Crystal; System; Method; Remark; Result
C vacancy with added 2 H near the interface of nitrided SiO2 on the polar faces of 4H-SiC; nitrided SiO2/4H-SiC interface 1 (Si face, (0001)), 3.8 Å into the 4H-SiC; HISS; "one site in one model; a metastable level in HSE06; the same calculation in HSE06 missed its lab check"; "thermodynamic transition level ε(0/-1) relative to the 4H-SiC valence band maximum 3.45 eV; thermodynamic transition level ε(-1/-2) relative to the 4H-SiC valence band maximum 3.44 eV"
Si vacancy near the interface of Al2O3 on the (0001) face of 4H-SiC; Al2O3 on carbon-face (000-1) 4H-SiC, site in the SiC 4.0 Å away from interface 2, with 4 nearest-neighbour C; HSE06; "one site in one model; a metastable level; the defect moves or rebonds away from this site; includes a wider rearrangement of the stack; involves a charge that breaks a bond of the interface's own; a broken-symmetry spin state; this method missed its lab check"; "thermodynamic transition level ε(0/-1) relative to the 4H-SiC valence band maximum 2.06 eV; EC − E(0/-1) for 4H-SiC 1.07 eV; 0/-1 CTL referenced to the VBM of amorphous Al2O3 4.59 eV; trap level (0/-1) below EC of a-Al2O3 0.84 eV"